First-principles data

formula  space group  method  remark  ΔH_mix relative to Mg2PbP2 (P-4m2) and Mg2SnP2 (P-4m2) [meV per atom]
PbSnMg4P4  #121  BLYP  doubtful: the cell and its end members may not have kept one structure  0.460